a-Si3N4 with an areal density of 4.3 per nm² for NH2 and 4.3 per nm² for NH, bis(tert-butylimido)bis(dimethylamido)molybdenum adsorbed on a full inhibitor layer of acetylacetone (enol) (bound by Hacac + NH2* → C5H7O2* + NH3; 3.4 per nm²), less one molecule per cell,, in-plane cell area 1.16 nm² by transition-state theory on ωB97M-V//r2SCAN+rVV10 (remark: not checked against measurements; crowded by its periodic images; one patch of a glass that a learned potential made; the slab has a lower form; with estimated vibrations) -> Arrhenius activation energy of molecular desorption (250 °C) 0.89 eV, log10 of the rate constant of molecular desorption in s⁻¹ (150 °C) 9.1, log10 of the rate constant of molecular desorption in s⁻¹ (250 °C) 11.1, log10 of the rate constant of molecular desorption in s⁻¹ (350 °C) 12.5
gas-phase addition reaction of OsO4 with HCl giving OsO3(OH)Cl by ωB97M-V//ωB97X-D3(BJ) -> Eckart tunneling factor at the highest transition state (100 °C) 2.1, Eckart tunneling factor at the highest transition state (200 °C) 1.6, Eckart tunneling factor at the highest transition state (300 °C) 1.4, Eckart tunneling factor at the highest transition state (400 °C) 1.3
bare RuAl (110) substrate, Si atom (in C6H18N3Si; bonded to 3 N, and to Ru of the surface) of reacted SiH(NMe2)3 (split into C6H18N3Si (on Ru) and H (on Ru)), surface concentration Γ = 1.00 nm⁻² by r2SCAN+rVV10 (remark: other products may be lower) -> shortest bond length Si-N 1.74 Å, longest bond length Si-N 1.86 Å, bond length Si-Ru (to the surface) 2.35 Å, height above the adsorbate-free surface's top heavy atom 2.3 Å
amorphous In-Ga-Zn oxide (In:Ga:Zn = 3:1:1), In atom (bonded to 6 O; to 5 O without the defect; 2.61 Å from the defect) at interstitial H (charge +1; as a hydroxyl; nearest metals In at 2.6 Å, In at 2.6 Å, In at 3.0 Å, Ga at 3.2 Å and In at 3.8 Å) by LAK on r2SCAN geometries (remark: such values missed their lab check, which had only other elements; a learned potential made the glass; the sign means little, as η is near 1) -> quadrupole coupling C_Q of ¹¹⁵In 292 MHz
Al (Fm-3m), in uniaxial strain normal to (100), lateral lattice held by PBEsol (remark: past the first instability in r2SCAN) -> true tensile stress (at 42% tensile strain) 12.9 GPa
Si(001)-(2×1):H, reaction H(g) + H* → H2(g) (abstraction by a radical) at a surface Si atom, in-plane supercell area 2.36 nm² by r2SCAN+rVV10 (remark: not checked against measurements) -> reaction energy (from the separated reactants to the separated products) -1.16 eV, reaction energy (from the separated reactants to the adsorbed products, before desorption) -1.19 eV, desorption energy of the gaseous product 0.02 eV
amorphous In-Ga-Zn oxide (In:Ga:Zn = 1:3:2), O atom (neighbours Ga at 1.82 Å (which has 4 O), Zn at 1.89 Å (4 O), In at 2.10 Å (5 O); 2.66 Å from the defect) at interstitial H (charge -1; as H on metal; nearest metals Zn at 1.8 Å, In at 1.9 Å, Ga at 2.7 Å, In at 3.2 Å and Ga at 3.2 Å) by LAK ΔSCF on r2SCAN geometries (remark: not checked against measurements; a learned potential made the glass; usually not the lowest form at this charge; without the cell's charged background, about 0.2 eV higher per unit of positive charge) -> core-level O 1s binding-energy shift (relative to its element's mean in the defect-free film) -0.79 eV
monolayer MoS2, with one top S in 16 missing, etch step SF6(g) → F (on 3 Mo) + SF5 (near the surface, with no covalent bond to it), where the SF5 is held as an anion (SF6 breaking its S-F bond), A_cell = 1.40 nm² by r2SCAN+rVV10 -> zero-point correction to the activation barrier (from the adsorbed state) -0.11 eV, zero-point correction to the transition-state energy (relative to the separated reactants) -0.10 eV, zero-point correction to the adsorption energy before reaction 0.01 eV, zero-point correction to the reaction energy (from the separated reactants to the product) -0.14 eV
amorphous SiBCN with 8% H (modelled as Si28B24N54C8H10), one CO2 molecule, at one cell's bottleneck, in a ring of 7 Si, 4 B, 1 C and 10 N atoms, centred 2.17 Å from the nearest atom of the undisturbed glass, closest contact O to H 2.05 Å by r2SCAN on r2SCAN+rVV10 geometries (remark: not checked against measurements; the glass is a bond-switching model; for the intact gas, which may also react with the glass) -> barrier to permeation (highest point of the easiest path through the glass, relative to the free gas) 1.20 eV, barrier to diffusion (highest point of the easiest path through the glass, relative to the lowest site) 1.40 eV
F at the Σ11 (113)[1-10] STGB in fcc Cu, replacing Cu, 4.72 solute atoms per nm² by PBEsol + Landauer transport (remark: the same calculation in r2SCAN missed its lab check on pure metals' clean boundaries; may not be converged) -> specific resistance added to the clean boundary's 0.475 fΩ m², specific resistance 0.540 fΩ m², mean electron reflection probability 38.0 %, Landauer conductance per area 0.7039 ×10¹⁵ S/m²
a free-standing (001) film of 8 cation layers cut from polar orthorhombic (Pca21) HfO2, polar axis c, 1×2 cell, with 1 × (O²⁻ added on the positive face and O²⁻ taken off on the negative face) per 52 Å² cell by r2SCAN+rVV10 (remark: not checked against measurements; the k-mesh can miss a band edge) -> electron affinity (from the bulk band edge, polarization's positive face) 2.66 eV, electron affinity (from the bulk band edge, polarization's negative face) 2.66 eV
gas-phase dissociation AlMe3⁺ → AlMe2⁺ + CH3 by ωB97M-V//ωB97X-D3(BJ) (remark: not checked against measurements) -> dissociation energy at 0 K 0.73 eV
gas-phase reaction GaMe2(OMe) → GaHMe2 + HCHO by ωB97M-V//PBE0-D3(BJ) (remark: not checked against measurements) -> reaction enthalpy at 298 K 153.4 kJ/mol, Gibbs energy of reaction at 298 K and 1 bar 109 kJ/mol, Gibbs energy of reaction at 500 K and 1 bar 78 kJ/mol, Gibbs energy of reaction at 700 K and 1 bar 47 kJ/mol
WSi2 (I4/mmm), free-standing 0.95 nm diameter [110] nanowire, 24 atoms per repeat, as W8Si16 by r²SCAN (remark: this method missed its lab check on elements' work functions; partly reconstructed from the ideal cut) -> work function 4.35 eV
fluorosilicate glass (SiOF) with 7% F (modelled as Si36F8O68), one Ne atom by rev-vdW-DF2 on r2SCAN+rVV10 geometries (remark: not checked against measurements; the glass is a bond-switching model) -> solution energy at the lowest site (from the free gas, negative if bound, median over 5 cells) -0.10 eV
the gas-phase dissociative ionization e⁻ + FeCl2(CO) → FeCl2⁺ + CO + 2 e⁻ by PBE0-D3(BJ)//ωB97X-D3(BJ) (remark: not checked against measurements) -> thermochemical threshold energy at 0 K 10.63 eV
OH-covered wurtzite ZnO(0001) with 5.6 bridging OH groups per nm², reaction O-H* + GaMe3 → O-GaMe2* + CH4 (first ligand exchange), in-plane supercell area 1.08 nm² by r2SCAN+rVV10 (remark: this method missed its lab check on barriers; a more strongly bound state lies off this path; the polar slab has an unscreened field) -> activation barrier (from the adsorbed state) 1.17 eV
low quartz (silicon(IV) oxide), point defect Se_O, charge-state-specific ground-state geometry by r²SCAN (remark: not checked against measurements) -> relaxation volume (charge 0) 30.4 Å³, slope of the formation energy with tensile biaxial strain in the (001) plane (charge 0) -132 meV/%, slope of the formation energy with tensile strain under uniaxial stress along [100] (charge 0, minimum over orientations) -91 meV/%, slope of the formation energy with tensile strain under uniaxial stress along [100] (charge 0, maximum over orientations) -35 meV/%
In at the coincidence-type interphase boundary between (111)-oriented Cu and (0001)-oriented, Ta-terminated trigonal Ta2N, areal solute density 1/0.72 nm⁻², commensurate 13:9 surface cells, θ = 13.9°, ε(Ta2N) = -1.2%, -1.2% by r²SCAN (remark: not checked against measurements; an idealized interface, with no sites tried inside the Ta2N; the conductor would break within itself first) -> free-surface segregation energy from a substitutional site in bulk Cu (negative if bound) (solute on the Ta2N fracture surface) -1.04 eV
aqueous cleavage of the Si-B bond of Si(OH)3-BH3⁻ (a cluster model of boron-doped silicon) by water, +3 explicit H2O, pure H2O, direct, no adduct by ωB97M-V/SMD//B3LYP-D4 (remark: this method missed its lab check) -> gas-phase electronic part of the Gibbs energy barrier at 25 °C 32.4 kJ/mol, continuum solvation part of the Gibbs energy barrier at 25 °C 70.7 kJ/mol, zero-point part of the Gibbs energy barrier at 25 °C -4.0 kJ/mol, thermal enthalpy part of the Gibbs energy barrier at 25 °C -4.6 kJ/mol, entropic (-TΔS) part of the Gibbs energy barrier at 25 °C 51.1 kJ/mol
gas-phase negative ion formation via e⁻ + SbCl2(SH) → SbCl(SH) + Cl⁻ by B2GP-PLYP-D3(BJ)//ωB97X-D3(BJ) (remark: not checked against measurements) -> thermochemical threshold energy at 0 K -0.20 eV
the gas-phase dissociative electron attachment e⁻ + MoFCl → MoCl + F⁻ by PBE0-D3(BJ)//ωB97X-D3(BJ) (remark: not checked against measurements) -> thermochemical threshold energy at 0 K 1.74 eV
H at an interstitial site in amorphous In-Ga-Zn oxide (In:Ga:Zn = 2:3:1 at. ratio), average over sites by r²SCAN (remark: a learned potential made the glass; not checked against measurements; the RPA puts such levels lower in energy; some of its traps are shallow in r2SCAN, and may ionise in a larger cell) -> transition level below conduction band (+1/-1) -0.83 eV, transition level below conduction band (+1/-1, after any downhill hop at each charge) -0.81 eV
the gas-phase dissociation SnH(NH2)⁻ → SnH⁻ + NH2 by ωB97M-V//ωB97X-D3(BJ) (remark: not checked against measurements) -> dissociation energy at 0 K 2.58 eV
amorphous InGaZnO4 of low density (5.53 g/cm³), O atom (bonded to 2 In, 1 Ga and 1 Zn at 1.91 to 2.31 Å), defect-free, quenched sample 5 by LAK on r2SCAN geometries (remark: such values missed their lab check; a learned potential made the glass) -> quadrupole coupling C_Q of ¹⁷O 1.71 MHz
pristine iridium (111) substrate, surface Ir atom (bonded to 9 Ir, and to S of the adsorbate; 0.1 Å above the adsorbate-free surface's top heavy atom; one of 2 alike) beside intact adsorbed SO2, surface concentration Γ = 0.98 nm⁻² by r2SCAN+rVV10 -> shortest bond length Ir-Ir 2.68 Å, longest bond length Ir-Ir 2.80 Å, bond length Ir-S (to the adsorbate) 2.27 Å
the fourth intermediate in the aqueous cleavage of the Si-N bond of Si(NH2)F2-NHSiH3 (a cluster model of silicon nitride) by F⁻, 3 further explicit waters, etchant at 1 mol/L, associative path; at this point: adduct by ωB97M-V/SMD//B3LYP-D4 -> Si-N Wiberg bond order (bond to the leaving group) 0.59, intrinsic atomic orbital charge on the central Si 1.89 e, intrinsic atomic orbital charge on the leaving N -1.17 e, Si-O Wiberg bond order (new bond) 0.57
aqueous acid attack by H3O⁺ on cluster-modeled TiO2 (Ti(OH)2F-OTi(OH)3) with hydrolytic Ti-O bond rupture, reactants plus 3 explicit H2O, etchant conc. 1 M, hydrolysis route by ωB97M-V/SMD//B3LYP-D4 (remark: this method missed its lab check; the metal has fewer neighbors than in many solids, so may react far more easily than its film; the metal may hold too few waters; ωB97M-V's barriers on metals are below measured ones; forms with a further bridge, which can be much lower, were left out) -> Gibbs energy barrier at 25 °C (largest rise from the reactants or any minimum reached first) 32.9 kJ/mol, log10 of the Eyring rate per bond in s⁻¹ (25 °C, 1 mol/L of etchant) 7.0
pair of neutral Zr and Hg atoms in vacuum, lowest electronic state found, head-on collision, vs. center-of-mass energy by scalar-relativistic CCSD(T) (remark: not checked against measurements) -> distance of closest approach (at 1 eV) 2.413 Å, distance of closest approach (at 3 eV) 2.152 Å, distance of closest approach (at 10 eV) 1.838 Å, distance of closest approach (at 30 eV) 1.540 Å, distance of closest approach (at 100 eV) 1.230 Å
fcc Cu(111)/hcp Ru(0001) junction with 6.8 × 10¹⁴ F atoms/cm² at the interface, bottom-to-top order, 13:12 surface-cell match, maximum strain 1.4%, 16° twist between close-packed rows of successive crystals by PBEsol (remark: the same calculation in r2SCAN missed its lab check; an idealized interface; the parted faces rebuild; a lower structure may exist) -> work of separation (at the weakest cut) 1.53 J/m²
Cl(ads) on the Si-terminated (111) face of NiSi2, Cl coverage 2.0 atoms/nm², lowest-energy site by BEEF-vdW on rescaled rev-vdW-DF2 geometries (remark: the same calculation in rev-vdW-DF2 missed its lab check on pure metals) -> adsorption energy (Cl taken from gaseous HCl minus ½ H2, negative if exothermic) -1.25 eV
Ti(0001) with a terrace I density of 0.8 per nm², etch step *TiI + *I → TiI2(g) (the Ti is an adatom, and takes I from the terrace), 1.19 nm² slab cell by r2SCAN+rVV10 (remark: not checked against measurements; r2SCAN+rVV10's magnetism here may be an artefact; the open-shell product is less sure) -> reaction energy (to the separated products) 5.09 eV, desorption energy of the gaseous product 5.06 eV